{"formula": "Ca2O3V", "sg": "Immm, No. 71", "xc": "r2SCAN", "a-axis length [Å]": 3.260, "unit-cell edge length b [Å]": 4.629, "c-axis length [Å]": 9.745}
{"formula": "TiAlCu6", "sg": "Pmm2", "xc": "LDA", "calculated band gap E_g [eV]": 0.00}
{"formula": "AlAsB4N4", "sg": "I-4m2, No. 119", "xc": "PBEsol", "electronic density of states near the Fermi level (within about 0.4 eV) [states/eV per atom]": 0.045}
{"formula": "AsIn8P7", "sg": "Pmmm, No. 47", "case": "V_P^0 center (site 3 of 4), 32-atom supercell, elemental reference states", "xc": "PBEsol", "ΔE_f [eV]": 0.08}